DFT results

Calculations on the gas-phase reaction BH2(OMe) → BH + MeOH with transition-state theory on ωB97M-V//PBE0-D3(BJ) (remark: not checked against measurements; the saddle lies below the separated products) yield a log10 of the high-pressure-limit unimolecular rate constant k∞ in s⁻¹ at 200 °C of -37.5, a log10 of the high-pressure-limit unimolecular rate constant k∞ in s⁻¹ at 300 °C of -27.9 and a log10 of the high-pressure-limit unimolecular rate constant k∞ in s⁻¹ at 400 °C of -21.5. With DD-r²SCAN, we obtain for a carbon monovacancy complexed with oxygen at the carbon position (V_C–O_C) in β-silicon carbide (minimum-energy configuration at every charge state) (remark: not checked against measurements) a relaxation volume in charge state +2 with the Fermi level at the valence band maximum of -1.9 Å3, a charge-state +2 relaxation volume, Fermi level pinned to the conduction band edge of -2.5 Å3, a min. slope of formation energy vs. (001) biaxial tensile strain across orientational variants of the defect, q = +2, EF = VBM of 15 meV/%, an upper bound over defect orientations of the formation energy change per unit tensile biaxial strain in the (001) plane, charge +2, Fermi level at VBM of 81 meV/%, a strain sensitivity of the defect formation energy under [110] uniaxial tensile stress, signed minimum over orientations (q = +2, Fermi level at VBM) of -134 meV/% and a maximum strain derivative of the defect formation energy over orientations, uniaxial tension along [110], charge state +2, Fermi level at the VBM of 150 meV/%. Calculations on the gas-phase reaction Ti(NEtMe)4 + HF → TiF(NEtMe)3 + HNEtMe with transition-state theory on PBE0-D3(BJ) (remark: not checked against measurements; the reactants first form a complex; the barrier from the reactants' complex may be much higher) yield a log10 of the pseudo-first-order rate constant in s⁻¹ at 100 Pa of co-reactant and 200 °C of 5.9, a log10 of the pseudo-first-order rate constant in s⁻¹ at 100 Pa of co-reactant and 300 °C of 5.2 and a log10 of the pseudo-first-order rate constant in s⁻¹ at 100 Pa of co-reactant and 400 °C of 4.7. With r²SCAN with half a core hole, we obtain for an O atom (neighbours Ga at 1.84 Å (which has 4 O), Ga at 1.85 Å (4 O), In at 2.16 Å (5 O); 2.94 Å from the defect) at an O vacancy (charge 0; the missing O was bonded to 2 Ga and 1 Zn; nearest metals Zn at 1.4 Å, Ga at 1.7 Å, Ga at 2.8 Å, Ga at 3.6 Å and In at 3.7 Å) in low-density a-InGaZnO₄ (ρ = 5.24 g/cm³) (spectrum broadened by 1 eV, photon energies calibrated using the experimental ZnO peak) (remark: not checked against measurements; a learned potential made the glass) an O K-edge absorption cross section at the 1st of 2 peaks of 1.04 Mb and a maximum cross-section σ_max of O K-edge absorption peak 2 of 2 of 1.01 Mb. With transition-state theory on rev-vdW-DF2//r²SCAN+rVV10, we obtain for the reaction [CHO2]* + Ru(tmm)(CO)3 → [CHO2]Ru(tmm)(CO)2* + CO (Ru(tmm)(CO)3 = tricarbonyl(trimethylenemethane)ruthenium) at a full inhibitor layer of HCOOH (bound by HCOOH + OH* → CHO2* + H2O; 4.1 per nm²) on a-SiO₂ with a surface OH coverage of 4.1 per nm² (surface cell area 1.45 nm², p = 10 Pa) (remark: not checked against measurements; an unconfirmed saddle; one patch of a glass that a learned potential made; the slab has a lower form; with estimated vibrations) a log k (base 10, k in s⁻¹) for the surface reaction from the adsorbed state at 250 °C of -6.2. Calculations on gaseous Bi(NMe2) (name: (dimethylamido)bismuth) with ωB97X-D3(BJ) (remark: a ground state's spin is unsure) yield a Bi partial atomic charge (Hirshfeld) of 0.17 e, a net Hirshfeld charge on the dimethylamide ligand of -0.17 e, an unpaired spin population on bismuth from Hirshfeld analysis of 1.75 and a NMe2 Hirshfeld spin population of 0.24. Calculations on the reaction MoCp(CO)2* → Mo(CO)2* + (Cp)* on Mo(111) with RPBE//rev-vdW-DF2 (remark: DFT didn't follow the whole path) yield a forward activation barrier from the adsorbed reactant of 1.01 eV. Calculations on a Ga vacancy near the interface of Al2O3 on GaN(0001) (6.1 Å into the GaN from interface 1, the Ga face, (0001), of GaN against Al2O3, at a site bonded to 4 N, Fermi level at the VBM of GaN, against α-Ga) with r2SCAN meta-GGA (remark: one site in one model; a broken-symmetry spin state; not checked against measurements) yield an E_f (q = +1) of 7.40 eV.